- clean InN(0001)-2×2 with In adatoms, reaction NH2N(CH3)2(g) → NH2* + N(CH3)2* (dissociative adsorption; NH2 goes to the In rest atom and N(CH3)2 to the In adatom) at an adatom and the nearest rest atom (bare In and bare In), 1.30 nm² cell: r2SCAN+rVV10 (remark: its electronic state is in doubt) zero-point correction to the transition-state energy (relative to the separated reactants) -0.04 eV, zero-point correction to the reaction energy (from the separated reactants to the product) -0.04 eV
- amorphous TiSi2O6, reaction Si-O + H2O → Si-OH + H-O of one molecule with one Si-O bond, at one 1.61 Å bond picked for a low transition state, with the attacked Si bonded to 4 O, and the leaving O to 1 Si and 2 Ti at angles of 111° and 138° to the bond: r2SCAN+rVV10 (remark: a learned potential made the glass; other bonds change too; the attacked bond doesn't fully break; counted from a lower form of the glass) zero-point correction to the transition-state energy (relative to the free gas and the empty glass) 0.08 eV, zero-point correction to the reaction energy (from the free gas and the empty glass) 0.13 eV
- LaAlO₃ with an amorphous structure, reaction Al-O + H2 → Al-H + H-O of one molecule with one Al-O bond, at a 1.76 Å scissile bond chosen as representative, where the attacked aluminum has 4 O ligands and the leaving oxygen binds 2 Al and 1 La at 113° and 125° to the bond: r2SCAN+rVV10 (remark: a learned potential made the glass; other bonds change too; the attacked bond doesn't fully break) zero-point correction to the transition-state energy (relative to the free gas and the empty glass) 0.15 eV, zero-point correction to the reaction energy (from the free gas and the empty glass) 0.25 eV
- amorphous HfSiO4, reaction Si-O + HBr → Si-Br + H-O of one molecule with one Si-O bond, at one 1.61 Å bond picked for a low transition state, with the attacked Si bonded to 4 O, and the leaving O to 1 Si and 1 Hf at an angle of 109° to the bond: r2SCAN+rVV10 (remark: a learned potential made the glass; other bonds change too; rough, as the saddle's unstable mode wasn't resolved; the attacked bond doesn't fully break; a higher saddle may lie on the way) zero-point correction to the transition-state energy (relative to the free gas and the empty glass) 0.14 eV